DFT results

C12H16Br2O2 in P-1 was studied in r2SCAN+rVV10 shifted to the HSE06 gap, where its energy at which direct absorption first reaches 1 per micrometre equals 4.67 eV, its calculated offset of the absorption onset above the band gap equals 0.23 eV, its energy at which direct absorption first reaches 10 per micrometre equals 4.75 eV, its linear absorption coefficient (direct transitions, 589 nm) equals 0.00 per μm and its photovoltaic efficiency limit of a 0.5 μm film from direct optical transitions equals 0.0 %. Within r2SCAN+rVV10 shifted to the HSE06 gap, Ca3SnCl8 in R-3m is found to have an energy at which direct absorption first reaches 1 per micrometre of 4.69 eV, a calculated offset of the absorption onset above the band gap of 0.30 eV, an energy at which direct absorption first reaches 10 per micrometre of 4.70 eV, a linear absorption coefficient (direct transitions, 589 nm) of 0.00 per μm and a photovoltaic efficiency limit of a 0.5 μm film from direct optical transitions of 0.0 %. Within r2SCAN shifted to the HSE06 gap, zirconia in C2/m is found to have an energy at which direct absorption first reaches 1 per micrometre of 6.11 eV, a calculated offset of the absorption onset above the band gap of 0.44 eV, an energy at which direct absorption first reaches 10 per micrometre of 6.30 eV, a linear absorption coefficient (direct transitions, 589 nm) of 0.00 per μm and a photovoltaic efficiency limit of a 0.5 μm film from direct optical transitions of 0.0 %. Within r2SCAN+rVV10 shifted to the HSE06 gap, C11H17NO3 in P1 is found to have an energy at which direct absorption first reaches 1 per micrometre of 5.77 eV, a calculated offset of the absorption onset above the band gap of 0.01 eV, an energy at which direct absorption first reaches 10 per micrometre of 5.79 eV, a linear absorption coefficient (direct transitions, 589 nm) of 0.00 per μm and a photovoltaic efficiency limit of a 0.5 μm film from direct optical transitions of 0.0 %. C13H22O2 in P21 was studied in r2SCAN+rVV10 shifted to the HSE06 gap, where its energy at which direct absorption first reaches 1 per micrometre equals 6.06 eV, its calculated offset of the absorption onset above the band gap equals 0.00 eV, its energy at which direct absorption first reaches 10 per micrometre equals 6.40 eV, its linear absorption coefficient (direct transitions, 589 nm) equals 0.00 per μm and its photovoltaic efficiency limit of a 0.5 μm film from direct optical transitions equals 0.0 %. Within r2SCAN shifted to the HSE06 gap, Pb6CdTeO10 in C2221 is found to have an energy at which direct absorption first reaches 1 per micrometre of 3.36 eV, a calculated offset of the absorption onset above the band gap of 0.30 eV, an energy at which direct absorption first reaches 10 per micrometre of 3.85 eV, a linear absorption coefficient (direct transitions, 589 nm) of 0.00 per μm and a photovoltaic efficiency limit of a 0.5 μm film from direct optical transitions of 1.7 %. Within r2SCAN shifted to the HSE06 gap, F4LaRb in P4/mmm is found to have an energy at which direct absorption first reaches 1 per micrometre of 9.32 eV, a calculated offset of the absorption onset above the band gap of 0.76 eV, an energy at which direct absorption first reaches 10 per micrometre of 9.41 eV, a linear absorption coefficient (direct transitions, 589 nm) of 0.00 per μm and a photovoltaic efficiency limit of a 0.5 μm film from direct optical transitions of 0.0 %. Within r2SCAN+U+rVV10 shifted to the HSE06 gap, Cl6CrCsSc in C2 is found to have an energy at which direct absorption first reaches 1 per micrometre of 3.32 eV, a calculated offset of the absorption onset above the band gap of 0.05 eV, an energy at which direct absorption first reaches 10 per micrometre of 6.03 eV, a linear absorption coefficient (direct transitions, 589 nm) of 0.00 per μm and a photovoltaic efficiency limit of a 0.5 μm film from direct optical transitions of 0.6 %. Within r2SCAN+rVV10 shifted to the HSE06 gap, C20H19ClN2O in P1 is found to have an energy at which direct absorption first reaches 1 per micrometre of 4.11 eV, a calculated offset of the absorption onset above the band gap of 0.01 eV, an energy at which direct absorption first reaches 10 per micrometre of 4.20 eV, a linear absorption coefficient (direct transitions, 589 nm) of 0.00 per μm and a photovoltaic efficiency limit of a 0.5 μm film from direct optical transitions of 0.0 %. Within r2SCAN shifted to the HSE06 gap, Cs3KZn2H8 in P-3m1 is found to have an energy at which direct absorption first reaches 1 per micrometre of 5.02 eV, a calculated offset of the absorption onset above the band gap of 0.28 eV, an energy at which direct absorption first reaches 10 per micrometre of 5.25 eV, a linear absorption coefficient (direct transitions, 589 nm) of 0.00 per μm and a photovoltaic efficiency limit of a 0.5 μm film from direct optical transitions of 0.0 %. Within r2SCAN shifted to the HSE06 gap, alpha-NaO5PTi is found to have an energy at which direct absorption first reaches 1 per micrometre of 4.97 eV, a calculated offset of the absorption onset above the band gap of 0.05 eV, an energy at which direct absorption first reaches 10 per micrometre of 5.11 eV, a linear absorption coefficient (direct transitions, 589 nm) of 0.00 per μm and a photovoltaic efficiency limit of a 0.5 μm film from direct optical transitions of 0.0 %. C2H5N4O3PZn in C2/c was studied in r2SCAN+rVV10 shifted to the HSE06 gap, where its energy at which direct absorption first reaches 1 per micrometre equals 5.89 eV, its calculated offset of the absorption onset above the band gap equals 0.13 eV, its energy at which direct absorption first reaches 10 per micrometre equals 6.17 eV, its linear absorption coefficient (direct transitions, 589 nm) equals 0.00 per μm and its photovoltaic efficiency limit of a 0.5 μm film from direct optical transitions equals 0.0 %.